Relaxed structures from a DFT study of interstitial Co at the perfect 60° dislocation in Si (Fd-3m)

They can include metastable forms and reference structures, such as a clean host or a free molecule. Learned potentials proposed many of the starting structures, and made any amorphous part.

The defect in the dipole's cell (CoSi576, net moment 1 μB), relaxed in r2SCAN:
577
Lattice="18.2425 -18.9558 -1.0481 21.6862 18.9558 0.6063 0 0 15.3992" pbc="T T T"
Si 23.824 -0.4 -0.179
Si 25.965 0.443 -0.187
Si 17.626 -2.762 -0.06
Si 19.831 -16.2 0.007
Si 22.112 -15.396 0.021
Si 22.263 -5.923 0.05
Si 15.476 -3.598 0.008
Si 22.107 -3.558 -0.032
Si 24.317 -2.738 -0.012
Si 15.49 -15.437 0.06
Si 15.65 -13.086 0.136
Si 22.281 -13.03 0.071
Si 24.552 -12.266 0.112
Si 17.854 -12.25 0.088
Si 17.896 -9.891 0.107
Si 24.598 -9.872 0.109
Si 20.106 -9.083 0.082
Si 13.5 -6.833 0.146
Si 20.051 -6.72 0.051
Si 26.845 -6.648 0.123
Si 15.642 -5.951 0.087
Si 29.1 -3.304 0.142
Si 11.293 -3.178 0.144
Si 13.544 -9.151 0.175
Si 26.852 -9.073 0.168
Si 29.096 -5.759 0.186
Si 11.344 -9.881 0.345
Si 31.538 -2.635 0.348
Si 10.886 -0.929 0.33
Si 32.241 -0.327 0.449
Si 9.124 -6.138 0.483
Si 38.797 -0.431 0.509
Si 34.516 0.39 0.516
Si 6.909 -6.777 0.603
Si 9.137 -3.852 0.589
Si 34.953 2.726 0.722
Si 4.976 -2.74 0.755
Si 30.805 3.834 0.894
Si 33.031 6.769 0.885
Si 5.425 -0.405 0.968
Si 7.701 0.314 1.037
Si 1.14 0.416 0.972
Si 30.819 6.116 1.01
Si 8.399 2.622 1.133
Si 28.596 9.871 1.142
Si 29.054 0.904 1.185
Si 28.651 3.162 1.325
Si 10.839 3.289 1.342
Si 10.841 5.743 1.296
Si 13.085 9.057 1.314
Si 26.394 9.152 1.31
Si 24.292 13.071 1.347
Si 17.676 5.908 1.432
Si 24.288 5.934 1.397
Si 13.092 6.632 1.36
Si 19.888 6.707 1.431
Si 26.421 6.836 1.368
Si 19.833 9.07 1.4
Si 15.339 9.857 1.373
Si 22.043 9.878 1.375
Si 22.087 12.238 1.394
Si 15.386 12.25 1.37
Si 17.657 13.015 1.411
Si 24.443 15.424 1.416
Si 15.621 2.723 1.496
Si 22.313 2.746 1.54
Si 17.829 3.544 1.515
Si 24.465 3.583 1.472
Si 17.825 15.381 1.46
Si 20.105 16.186 1.473
Si 13.973 -0.458 1.675
Si 20.539 -0.414 1.728
Si 16.112 0.386 1.664
Si 22.716 0.405 1.737
Si 27.182 -0.298 1.765
Si 18.765 -15.398 1.942
Si 18.756 -3.568 1.881
Si 25.546 -3.498 1.945
Si 14.374 -2.808 1.927
Si 20.941 -2.76 1.87
Si 16.532 -16.244 1.964
Si 18.94 -13.039 2.002
Si 21.176 -12.234 1.997
Si 21.225 -9.867 2.006
Si 16.8 -9.098 2.037
Si 23.462 -9.077 2.023
Si 16.739 -6.744 2.012
Si 23.423 -6.698 1.986
Si 18.924 -5.928 1.968
Si 25.657 -5.883 2.024
Si 12.36 -3.905 2.048
Si 27.788 -2.611 2.003
Si 14.586 -12.265 2.067
Si 14.616 -9.927 2.096
Si 27.975 -9.922 2.111
Si 30.229 -6.623 2.136
Si 12.435 -6.188 2.123
Si 32.516 -5.885 2.242
Si 10.24 -9.16 2.307
Si 32.639 -3.5 2.28
Si 34.982 -2.768 2.346
Si 31.185 0.706 2.277
Si 10.229 -6.859 2.367
Si 35.511 -0.441 2.436
Si 8.116 -2.947 2.549
Si 37.774 0.377 2.454
Si 5.858 -5.957 2.552
Si 5.927 -3.63 2.648
Si 33.97 3.608 2.669
Si 10.84 -0.897 2.776
Si 31.766 2.932 2.76
Si 34.066 5.939 2.778
Si 2.184 -0.396 2.897
Si 4.469 0.412 2.937
Si 8.561 -0.665 2.958
Si 4.955 2.746 2.994
Si 29.722 6.832 2.98
Si 29.701 9.135 3.036
Si 7.299 3.469 3.06
Si 7.423 5.859 3.093
Si 27.559 6.048 3.248
Si 9.709 6.599 3.198
Si 11.962 9.9 3.221
Si 25.301 9.946 3.229
Si 12.147 2.623 3.323
Si 14.284 5.874 3.306
Si 16.518 6.688 3.344
Si 23.186 6.73 3.322
Si 16.478 9.067 3.308
Si 23.132 9.085 3.294
Si 18.716 9.855 3.324
Si 18.766 12.223 3.334
Si 25.335 12.271 3.26
Si 21.003 13.028 3.329
Si 25.562 2.795 3.416
Si 14.395 3.491 3.385
Si 21.177 3.557 3.446
Si 27.648 3.723 3.359
Si 21.004 5.914 3.363
Si 21.178 15.388 3.388
Si 23.418 16.224 3.37
Si 12.686 0.304 3.502
Si 18.994 2.746 3.461
Si 17.221 -0.425 3.631
Si 19.384 0.399 3.624
Si 23.925 -0.392 3.686
Si 26.091 0.487 3.69
Si 22.11 -3.554 3.816
Si 17.634 -2.767 3.797
Si 24.326 -2.74 3.84
Si 19.83 -16.196 3.858
Si 15.482 -15.437 3.898
Si 22.108 -15.388 3.87
Si 22.279 -13.025 3.92
Si 17.849 -12.251 3.935
Si 20.106 -9.083 3.93
Si 20.052 -6.718 3.897
Si 15.642 -5.957 3.942
Si 22.265 -5.92 3.898
Si 15.487 -3.602 3.853
Si 11.215 -2.998 3.857
Si 15.64 -13.082 3.972
Si 24.55 -12.262 3.959
Si 17.894 -9.891 3.954
Si 24.597 -9.871 3.957
Si 26.851 -9.074 4.016
Si 13.513 -6.872 4.05
Si 26.841 -6.65 3.971
Si 29.09 -5.764 4.032
Si 29.084 -3.314 3.983
Si 13.549 -9.183 4.054
Si 11.343 -9.905 4.198
Si 31.507 -2.647 4.188
Si 32.075 -0.315 4.212
Si 9.133 -6.093 4.319
Si 34.416 0.401 4.324
Si 6.918 -6.751 4.445
Si 9.128 -3.794 4.412
Si 38.808 -0.437 4.366
Si 5.002 -2.744 4.622
Si 34.942 2.725 4.557
Si 33.025 6.742 4.739
Si 1.129 0.422 4.817
Si 30.81 3.784 4.763
Si 5.526 -0.418 4.859
Si 30.811 6.082 4.865
Si 7.871 0.292 4.975
Si 8.431 2.627 4.994
Si 28.599 9.896 4.983
Si 26.42 6.865 5.126
Si 26.393 9.175 5.126
Si 10.854 3.297 5.2
Si 10.847 5.747 5.151
Si 24.295 5.942 5.239
Si 13.097 6.634 5.211
Si 13.087 9.058 5.166
Si 15.341 9.856 5.225
Si 22.042 9.88 5.226
Si 15.388 12.247 5.223
Si 22.088 12.24 5.246
Si 24.297 13.07 5.21
Si 15.612 2.723 5.343
Si 28.726 2.981 5.313
Si 24.449 3.588 5.327
Si 17.671 5.905 5.284
Si 19.882 6.705 5.284
Si 19.831 9.069 5.252
Si 17.659 13.01 5.262
Si 17.828 15.373 5.311
Si 24.459 15.425 5.282
Si 20.105 16.182 5.323
Si 22.303 2.752 5.384
Si 17.828 3.538 5.366
Si 13.841 -0.503 5.498
Si 16.008 0.375 5.499
Si 20.55 -0.415 5.559
Si 22.714 0.409 5.552
Si 18.761 -3.571 5.735
Si 20.944 -2.761 5.72
Si 27.25 -0.321 5.682
Si 16.52 -16.239 5.81
Si 18.759 -15.401 5.793
Si 21.172 -12.237 5.848
Si 23.419 -6.703 5.837
Si 18.932 -5.929 5.819
Si 12.288 -3.737 5.811
Si 25.543 -3.508 5.798
Si 14.376 -2.812 5.764
Si 18.935 -13.041 5.851
Si 14.604 -12.279 5.923
Si 21.222 -9.869 5.857
Si 16.806 -9.096 5.887
Si 23.46 -9.082 5.874
Si 16.748 -6.742 5.863
Si 12.387 -6.062 5.939
Si 25.653 -5.89 5.876
Si 27.79 -2.641 5.86
Si 14.635 -9.952 5.955
Si 27.976 -9.917 5.961
Si 30.228 -6.616 5.985
Si 10.244 -9.142 6.144
Si 32.515 -5.876 6.089
Si 32.639 -3.487 6.122
Si 10.22 -6.839 6.205
Si 34.981 -2.762 6.188
Si 35.47 -0.429 6.247
Si 31.377 0.644 6.223
Si 37.753 0.381 6.285
Si 5.876 -5.955 6.409
Si 8.177 -2.948 6.422
Si 29.098 0.882 6.401
Si 5.972 -3.623 6.514
Si 34.019 3.616 6.529
Si 31.834 2.926 6.613
Si 34.083 5.943 6.63
Si 2.164 -0.392 6.728
Si 4.429 0.424 6.746
Si 4.954 2.752 6.835
Si 29.715 6.854 6.817
Si 8.762 -0.723 6.916
Si 7.299 3.484 6.9
Si 7.422 5.87 6.938
Si 29.704 9.153 6.874
Si 27.511 6.171 7.04
Si 9.709 6.606 7.046
Si 27.573 3.89 7.12
Si 23.137 9.087 7.144
Si 11.962 9.905 7.071
Si 25.319 9.918 7.081
Si 25.354 12.256 7.115
Si 12.149 2.591 7.181
Si 14.391 3.481 7.238
Si 14.281 5.866 7.159
Si 21.01 5.912 7.213
Si 16.515 6.683 7.197
Si 23.191 6.734 7.164
Si 16.476 9.062 7.159
Si 18.713 9.853 7.176
Si 18.763 12.219 7.185
Si 20.998 13.025 7.18
Si 21.17 15.384 7.237
Si 23.403 16.228 7.214
Si 18.998 2.745 7.313
Si 25.562 2.791 7.252
Si 21.183 3.553 7.301
Si 17.22 -0.42 7.447
Si 12.749 0.277 7.427
Si 23.823 -0.403 7.519
Si 19.397 0.398 7.455
Si 25.962 0.442 7.508
Si 17.626 -2.762 7.64
Si 19.831 -16.2 7.708
Si 22.112 -15.396 7.721
Si 22.263 -5.924 7.749
Si 15.476 -3.598 7.707
Si 22.107 -3.559 7.667
Si 24.316 -2.739 7.686
Si 15.495 -15.438 7.765
Si 15.649 -13.087 7.832
Si 22.28 -13.03 7.77
Si 24.552 -12.266 7.811
Si 17.853 -12.25 7.787
Si 17.896 -9.891 7.805
Si 24.598 -9.873 7.808
Si 20.106 -9.083 7.781
Si 13.5 -6.832 7.845
Si 20.051 -6.721 7.751
Si 26.845 -6.649 7.822
Si 15.642 -5.95 7.787
Si 29.098 -3.306 7.84
Si 11.293 -3.179 7.843
Si 13.546 -9.151 7.873
Si 26.852 -9.074 7.867
Si 29.096 -5.76 7.886
Si 11.346 -9.88 8.039
Si 31.537 -2.64 8.048
Si 10.886 -0.93 8.03
Si 32.237 -0.332 8.145
Si 9.125 -6.14 8.181
Si 38.797 -0.431 8.21
Si 34.512 0.39 8.215
Si 6.91 -6.781 8.306
Si 9.137 -3.853 8.288
Si 34.962 2.724 8.425
Si 4.976 -2.74 8.454
Si 30.815 3.836 8.564
Si 33.035 6.77 8.579
Si 5.425 -0.405 8.668
Si 7.701 0.314 8.737
Si 1.14 0.416 8.672
Si 30.823 6.116 8.696
Si 29.049 0.917 8.848
Si 8.399 2.622 8.832
Si 28.601 9.866 8.84
Si 28.662 3.172 9.014
Si 10.839 3.289 9.041
Si 10.841 5.743 8.996
Si 26.403 6.838 8.984
Si 13.085 9.057 9.014
Si 26.396 9.156 9.006
Si 24.292 13.07 9.05
Si 17.676 5.908 9.134
Si 24.276 5.932 9.093
Si 13.092 6.632 9.06
Si 19.888 6.707 9.133
Si 19.833 9.069 9.101
Si 15.34 9.857 9.073
Si 22.042 9.878 9.076
Si 22.087 12.237 9.095
Si 15.386 12.25 9.07
Si 17.657 13.015 9.111
Si 24.443 15.423 9.118
Si 15.621 2.722 9.195
Si 22.314 2.745 9.244
Si 17.829 3.543 9.214
Si 24.464 3.584 9.172
Si 17.825 15.381 9.16
Si 20.105 16.186 9.174
Si 13.972 -0.46 9.375
Si 20.54 -0.414 9.428
Si 16.112 0.385 9.364
Si 22.718 0.403 9.436
Si 27.188 -0.29 9.455
Si 18.767 -15.397 9.645
Si 18.756 -3.568 9.581
Si 25.547 -3.496 9.643
Si 14.373 -2.81 9.627
Si 20.941 -2.76 9.57
Si 16.535 -16.244 9.668
Si 18.94 -13.038 9.701
Si 21.176 -12.233 9.696
Si 21.225 -9.867 9.706
Si 16.802 -9.097 9.736
Si 23.462 -9.077 9.723
Si 16.74 -6.744 9.712
Si 23.423 -6.697 9.686
Si 18.924 -5.927 9.668
Si 25.658 -5.881 9.723
Si 12.359 -3.908 9.747
Si 27.789 -2.606 9.7
Si 14.594 -12.263 9.766
Si 14.618 -9.926 9.794
Si 27.975 -9.922 9.811
Si 30.228 -6.623 9.835
Si 12.434 -6.191 9.822
Si 32.515 -5.886 9.943
Si 10.24 -9.165 10.003
Si 32.638 -3.501 9.98
Si 34.981 -2.768 10.046
Si 31.171 0.706 9.964
Si 10.226 -6.862 10.066
Si 35.508 -0.441 10.135
Si 8.116 -2.948 10.248
Si 37.772 0.377 10.154
Si 5.857 -5.956 10.25
Si 5.926 -3.628 10.348
Si 31.76 2.933 10.433
Si 33.969 3.607 10.369
Si 10.84 -0.898 10.476
Si 34.074 5.937 10.467
Si 2.184 -0.395 10.597
Si 4.469 0.413 10.636
Si 8.561 -0.666 10.658
Si 4.956 2.747 10.694
Si 29.725 6.823 10.675
Si 29.698 9.133 10.743
Si 7.299 3.469 10.759
Si 7.423 5.859 10.793
Si 27.519 6.072 10.877
Si 9.709 6.599 10.897
Si 11.961 9.9 10.921
Si 25.304 9.935 10.931
Si 12.147 2.623 11.022
Si 14.284 5.873 11.006
Si 16.518 6.687 11.045
Si 23.191 6.73 11.024
Si 16.478 9.066 11.008
Si 23.132 9.084 10.996
Si 18.715 9.855 11.025
Si 18.765 12.222 11.034
Si 25.338 12.264 10.962
Si 21.003 13.028 11.03
Si 25.561 2.803 11.121
Si 14.394 3.491 11.084
Si 21.174 3.556 11.145
Si 27.668 3.696 11.056
Si 21.007 5.914 11.066
Si 21.178 15.388 11.088
Si 23.418 16.225 11.071
Si 12.686 0.304 11.202
Si 18.991 2.745 11.161
Si 17.221 -0.425 11.331
Si 19.385 0.399 11.324
Si 23.93 -0.389 11.385
Si 26.097 0.494 11.383
Si 22.112 -3.551 11.516
Si 17.634 -2.767 11.496
Si 24.329 -2.738 11.539
Si 19.832 -16.196 11.558
Si 15.479 -15.437 11.6
Si 22.109 -15.388 11.57
Si 22.279 -13.024 11.62
Si 17.852 -12.251 11.635
Si 20.107 -9.082 11.63
Si 20.053 -6.717 11.597
Si 15.643 -5.956 11.642
Si 22.267 -5.919 11.597
Si 15.487 -3.601 11.552
Si 11.216 -2.998 11.557
Si 15.644 -13.083 11.672
Si 24.55 -12.262 11.658
Si 17.895 -9.891 11.654
Si 24.597 -9.87 11.656
Si 26.851 -9.074 11.716
Si 13.514 -6.869 11.749
Si 26.842 -6.649 11.67
Si 29.09 -5.763 11.731
Si 29.084 -3.312 11.681
Si 13.555 -9.179 11.753
Si 11.344 -9.888 11.9
Si 31.505 -2.645 11.887
Si 32.066 -0.309 11.904
Si 9.135 -6.093 12.019
Si 34.411 0.401 12.023
Si 6.918 -6.742 12.145
Si 9.129 -3.794 12.112
Si 38.808 -0.437 12.065
Si 5.001 -2.741 12.321
Si 34.936 2.725 12.259
Si 30.807 3.782 12.438
Si 33.079 6.76 12.443
Si 1.128 0.423 12.516
Si 5.526 -0.417 12.558
Si 30.872 6.104 12.563
Si 7.871 0.293 12.675
Si 8.431 2.628 12.693
Si 28.601 9.906 12.68
Co 28.645 5.291 12.777
Si 26.429 6.853 12.831
Si 26.405 9.17 12.829
Si 10.854 3.297 12.9
Si 10.847 5.747 12.85
Si 24.299 5.932 12.943
Si 13.096 6.634 12.911
Si 13.087 9.058 12.865
Si 15.34 9.855 12.925
Si 22.042 9.879 12.927
Si 15.388 12.246 12.923
Si 22.088 12.24 12.946
Si 24.297 13.069 12.909
Si 15.61 2.722 13.043
Si 28.725 2.897 12.996
Si 24.44 3.583 13.026
Si 17.671 5.904 12.984
Si 19.884 6.704 12.985
Si 19.831 9.069 12.952
Si 17.658 13.01 12.961
Si 17.828 15.373 13.01
Si 24.459 15.424 12.98
Si 20.104 16.182 13.022
Si 22.295 2.748 13.084
Si 17.826 3.537 13.066
Si 13.84 -0.504 13.198
Si 16.008 0.374 13.199
Si 20.55 -0.416 13.259
Si 22.715 0.407 13.252
Si 18.761 -3.571 13.434
Si 20.944 -2.762 13.42
Si 27.25 -0.317 13.382
Si 16.519 -16.239 13.509
Si 18.759 -15.4 13.492
Si 21.173 -12.236 13.548
Si 23.42 -6.701 13.537
Si 18.932 -5.929 13.519
Si 12.287 -3.739 13.511
Si 25.544 -3.504 13.498
Si 14.375 -2.813 13.464
Si 18.936 -13.041 13.552
Si 14.612 -12.278 13.624
Si 21.222 -9.869 13.557
Si 16.807 -9.096 13.587
Si 23.46 -9.081 13.573
Si 16.748 -6.741 13.563
Si 12.386 -6.064 13.64
Si 25.655 -5.888 13.576
Si 27.793 -2.638 13.559
Si 14.635 -9.951 13.656
Si 27.976 -9.917 13.661
Si 30.228 -6.616 13.684
Si 10.24 -9.144 13.85
Si 32.514 -5.875 13.788
Si 32.638 -3.484 13.821
Si 10.217 -6.84 13.907
Si 34.981 -2.762 13.887
Si 35.469 -0.429 13.945
Si 31.386 0.652 13.922
Si 37.752 0.381 13.984
Si 5.874 -5.951 14.109
Si 8.177 -2.947 14.122
Si 5.971 -3.619 14.212
Si 29.112 0.838 14.16
Si 34 3.616 14.225
Si 31.802 2.942 14.324
Si 34.093 5.941 14.347
Si 2.164 -0.391 14.427
Si 4.429 0.425 14.446
Si 4.955 2.753 14.535
Si 29.72 6.858 14.53
Si 8.762 -0.722 14.616
Si 7.3 3.484 14.6
Si 7.422 5.87 14.638
Si 29.695 9.16 14.569
Si 9.709 6.606 14.746
Si 27.571 3.886 14.823
Si 27.491 6.184 14.796
Si 23.139 9.086 14.843
Si 11.962 9.905 14.77
Si 25.323 9.913 14.784
Si 25.355 12.252 14.812
Si 12.149 2.592 14.881
Si 25.557 2.791 14.942
Si 14.39 3.481 14.938
Si 14.28 5.866 14.858
Si 21.015 5.912 14.912
Si 16.514 6.683 14.896
Si 23.2 6.733 14.869
Si 16.476 9.062 14.858
Si 18.712 9.853 14.875
Si 18.763 12.219 14.884
Si 20.998 13.025 14.879
Si 21.17 15.384 14.936
Si 23.402 16.229 14.912
Si 18.995 2.745 15.012
Si 21.18 3.553 15.001
Si 17.219 -0.42 15.147
Si 12.749 0.277 15.126
Si 19.396 0.398 15.155
